DFT results

monoclinic IGZO in P2/m, cobalt substituting for gallium (Co_Ga), Ga and Zn ordered in rows, charge 0, spin 2, about Cs symmetry, nucleus: O with 1 Co at 1.91 Å, 2 Zn at 1.98 Å and 1 Ga at 2.10 Å, 1.91 Å from the atom with the most spin
functional: r²SCAN on HSE06 geometries
remark: in a test radical the isotropic part was over 25% off the all-electron value
isotropic part of the ¹⁷O hyperfine tensor: -17.9 MHz
anisotropic part b of the ¹⁷O hyperfine interaction (A∥ = a_iso + 2b): -3.98 MHz

α-quartz SiO2 in P3221, vacancy of O next to a vacancy of O, charge -1, spin 1/2, about C2 symmetry, nucleus: O with 2 Si at 1.61 to 1.67 Å, 3.61 Å from the atom with the most spin, mean of 2 alike
functional: PBEsol on HSE06 geometries
isotropic part of the ¹⁷O hyperfine tensor: -7.82 MHz
anisotropic part b of the ¹⁷O hyperfine interaction (A∥ = a_iso + 2b): -0.86 MHz
electric quadrupole interaction constant eQV_zz/h of O-17: -5.45 MHz
spin density integrated over the atom's Voronoi cell: 0.006 electrons